Calculated properties

Crystal; System; Method; Remark; EB(Si 2p3/2) (adsorbate-free surface E_vac = 0, calibrated to one experimental line) [eV]; Si 2p3/2 relative binding energy (substrate line set to zero) [eV]
H/Si0.5Ge0.5(100)-(2×1) with two H per dimer, one on each atom; "surface Si atom (bonded to Si and 2 Ge, and to O of the adsorbate; 0.1 Å below the adsorbate-free surface's top heavy atom) beside reacted CF3COOH (turned into C2H2F3O2 (with H from the slab, on Si)), adsorbed at a surface density of 0.82 × 10¹⁴ per cm²"; HSE06 ΔSCF on r2SCAN+rVV10 geometries; "one random arrangement of the alloy; other products may be lower"; 104.93; 0.93